With LAK on r2SCAN geometries, we obtain for an O atom (bonded to 2 In and 1 Ga; 3.45 Å from the defect) at interstitial H (charge +1; as a hydroxyl; nearest metals Ga at 2.4 Å, In at 2.7 Å, In at 2.7 Å, Ga at 3.0 Å and Zn at 3.3 Å) in amorphous phase of In-Ga-Zn-O with 1:3:2 cation stoichiometry (remark: such values missed their lab check; a learned potential made the glass; the sign means little, as η is near 1) a ¹⁷O quadrupole coupling constant (C_Q) of 3.32 MHz.
Calculations on P at the Ir/TaN coincidence phase boundary, (111) plane of Ir against the Ta-terminated (0001) plane of WC-type TaN (Γ = 1/1.02 atoms/nm², 16:13 interface supercell, twisted by 13.9°, TaN lattice strained 2.7% and 2.7%) with RPBE (remark: the same calculation in r2SCAN missed its lab check; an idealized interface, with no sites tried inside the TaN; the conductor would break within itself first) yield a Rice-Wang strengthening energy per solute atom (positive = strengthening, negative = embrittling), solute remaining on the TaN surface of -2.82 eV.